DFT results

crystal & system & theory & remark & energy change on adsorption of the intact reactant (negative if bound) [eV] & ΔE (separated reactants → product) [eV] & ΔE_rxn (separated reactants → product, best site found) [eV] \\
\hline
α-quartz SiO2(0001) with a bare, siloxane-reconstructed surface & etch step (*O)2SiF2 + HF(g) → (*O)SiF3 + *OH (HF breaking the Si-O back bond; once the site has reacted with 2 HF), 1.44 nm² slab model & RPBE//r²SCAN+rVV10 & not checked against measurements & -0.01 & -0.07 & -0.40 \\